First-principles data

When TeBiBr in P3m1 is calculated with HSE06+D3(BJ), the calculated Eg^dir is 1.594 eV. In experiments on it, the smallest direct gap is 0.5 eV (295 K, absorption edge).

We ran r2SCAN meta-GGA on Ta2ZrN3 in P63/mmc and found that its ΔEf is -1.2 eV per atom.

When Pb4Se2STe in Cm is calculated with r2SCAN meta-GGA (remark: without LO-TO splitting), the top zone-centre optical mode is 170 cm-1.

When LaYCuZn in F-43m (using the LaYAgZn cell parameters) is calculated with HSE06 hybrid DFT, the calculated energy band gap is 0.0 eV.

When BaPbZnO2Br2 in Cm is calculated with revM06, the calculated energy band gap is 5.6 eV.

When K2Ag2SeTe in P-6m2 is calculated with DFT (PBEsol), the c44 is 12.32 GPa, the isotropic Poisson ratio (VRH) is 0.271, the aggregate compressional wave velocity VP is 3.236 km s⁻¹, the polycrystalline transverse sound velocity is 1.815 km s⁻¹ and the θD^el is 196.1 K.

When Cd2Ga2S5 in P-3m1 is calculated with HSE06+D3, the wavenumber of the lowest-lying optical phonon at the Brillouin zone centre (negative if imaginary) is 31.50 cm-1.

We ran HSE06 hybrid DFT on ScTaO2 in R3m (on the lattice of ScTaN2) and found that its density of states within about 0.2 eV of the Fermi energy is 0.282 states/eV per atom and its average vF is 3.445 10⁵ m/s.

When Co4Ga3Ge in P4/mmm (uniaxially strained by +1% along [110]) is calculated with PET-OMat-S (machine-learned potential) (remark: without LO-TO splitting), the top zone-centre optical mode is 234 cm-1.

We ran r2SCAN meta-GGA on TiVRuC in P-3m1 and found that its mean atomic volume is 12 Å³ per atom.

We ran SG4 on Cu2Al in C2/m (using the Ag2Al cell parameters) and found that its density of states within about 0.2 eV of the Fermi energy is 0.341 states/eV per atom.

We ran DFT (PBEsol) on CsHTe3 in P21 (remark: without LO-TO splitting) and found that its top zone-centre optical mode is 1405 cm-1.